Simulation summary

* triclinic C12H11FO4S (P-1): r²SCAN+rVV10 ⟨V_Bader⟩(C) 9.5 Å^3, ⟨V_Bader⟩(H) 6.0 Å^3, ⟨V_Bader⟩(O) 16.2 Å^3, ⟨V_Bader⟩(S) 16.8 Å^3, ⟨V_Bader⟩(F) 16.3 Å^3
* monoclinic Tl3CmCl6 (P21/c): r²SCAN+rVV10 ⟨V_Bader⟩(Tl) 31.3 Å^3, ⟨V_Bader⟩(Cm) 19.0 Å^3, ⟨V_Bader⟩(Cl) 32.8 Å^3